According to hybrid DFT (HSE06), a strontium–tin defect pair (Sr<sub>Hf</sub>–Sn<sub>Hf</sub>) in monoclinic hafnium dioxide (P2<sub>1</sub>/c) (charge -1, spin 1/2, about C1 symmetry, nucleus: Sn with 6 O at 1.99 to 2.14 Å, part of the defect, 2.78 Å from the atom with the most spin) (remark: this charge is never the stable one) has an integrated spin magnetization in the atom's Voronoi volume of -0.006 electrons, a site-projected net spin of s character (PAW sphere) of -0.003 electrons, a p contribution to the site's PAW-sphere spin magnetisation of -0.005 electrons, a d-orbital spin population in the atom's PAW sphere of -0.001 electrons and a f-orbital spin population in the atom's PAW sphere of 0.001 electrons.